Formula	Symmetry	Functional	Density of states within about 0.4 eV of the Fermi energy [states/eV per atom]
SrLaTeSe	R3m, no. 160	r2SCAN meta-GGA	0.476